Simulation summary

Compound & Space group & System & Functional & Remark & Substitution energy [eV] \\
\hline
Ca3 Cu3 Zn8 & C2/m & Mg substituting for Zn (MgZn) (5-fold site), 1 in 16 & r2SCAN & - & 0.40 \\
As4 Co1 Ni3 Y2 & C222 & Fe substituting for Ni (FeNi) (5-fold site), 1 in 9 & PET-OMat-S (machine-learned potential) & - & 0.61 \\
BeHgS2 & P-4m2 & Ag substituting for Hg, 1 in 8 & LDA & doubtful: it includes the strain energy of another functional's geometry & 0.61 \\
S1 Sn1 & P4/m & Sb substituting for S (SbS) (site 1 of 2), 1 in 16 & LDA & - & 1.48 \\
β-B$_3$Si & - & Cr substituting for B (CrB) (site 2 of 4), 1 in 24 & GAM & doubtful: it includes the strain energy of another functional's geometry & 4.27 \\
Ag1 Au1 Rh1 Y1 & Pmmm & Hg substituting for Au (HgAu), 1 in 8 & HSE06 & - & 0.97 \\
In2 Mg1 Ru1 & Cmcm & Ag substituting for Ru (AgRu), 1 in 6 & HSE06 & - & 0.29 \\
Bi1 S4 Tl2 Y1 & P2/m & Zr substituting for Bi (ZrBi), 1 in 4 & HSE06 & doubtful: it includes the strain energy of another functional's geometry & -3.04 \\
double perovskite Sr$_2$CoTeO$_6$ & - & Mn substituting for Co (MnCo), 1 in 4 & HSE06 & doubtful: it includes the strain energy of another functional's geometry & -0.96 \\
In4 Pd2 Sc3 & P3 & Lu substituting for Sc (LuSc), 1 in 9 & HSE06 & - & -0.06 \\
Pd20 Te7 & R$\bar{3}$ & Au substituting for Pd (AuPd) (site 3 of 4), 1 in 20 & r2SCAN & - & 0.55 \\
In4AlP3Sb2 & I-4m2 & Te substituting for Sb, 1 in 6 & r2SCAN & - & 0.47 \\
Al4 Au3 Mg1 Sr2 & C222 & Si substituting for Al (SiAl) (site 1 of 3), 1 in 12 & WC & doubtful: it includes the strain energy of another functional's geometry & 0.36 \\
Co1 Ir1 Pt1 & I4mm & Ni substituting for Ir (NiIr), 1 in 18 & SOGGA & doubtful: it includes the strain energy of another functional's geometry & -0.13 \\
Cd1 Mg1 S1 Se1 & P3m1 & As substituting for S (AsS) (next to 3 Cd and 1 Mg), 1 in 8 & HSE06 & doubtful: it includes the strain energy of another functional's geometry & 2.81 \\
Ag3 Ba1 In4 & P4/mmm & Rb substituting for Ba (RbBa), 1 in 4 & PBEsol & - & 1.60 \\